diamond cubic silicon, substitutional Al next to substitutional Au, charge +1, spin 1/2, about Cs symmetry, nucleus: Si with 4 Si at 2.35 to 2.36 Å, 3.77 Å from the atom with the most spin; DD-PBE0 on HSE06 geometries (remark: the isotropic part lacks core polarization); isotropic hyperfine constant a(²⁹Si): -8.09 MHz; anisotropic ²⁹Si hyperfine constant b (A∥ = a + 2b): -3.03 MHz